DFT results

Ti₂N₂F (I4/mmm) by r2SCAN meta-GGA → volume 10.5 A^3/atom
zirconium niobium selenide ZrNbSe₄ (P2/m) by r2SCAN+rVV10 → volume 23.6 A^3/atom